r2SCAN predicts that Nb3Ru in P4/mmm has a calculated E_gap of 0.0 eV.
r2SCAN+D4 predicts that Ca2CdTeO6 in R3 has a softest optical mode frequency at q = 0 (negative if unstable) of 127.2 1/cm, an ε_∞ (isotropic average) of 3.765, a direction-averaged n(0) of 1.940 and a birefringence Δn (n_e − n_o) of -0.026.